DFT (r2SCAN) predicts that ordered Hf0.25Zr0.75Se2 (space group C2/m) (+2.4% [100] uniaxial strain) has a longest distance from Zr to its first shell of neighbours of 2.988 Å and a mean transverse strain of -0.353 %. DFT-PBE predicts that Zr2Ti3N5 (space group C2/m) (+1.2% uniaxial strain along [001]) has a longest distance from Zr to its first shell of neighbours of 2.313 Å and a mean transverse strain of -0.319 %.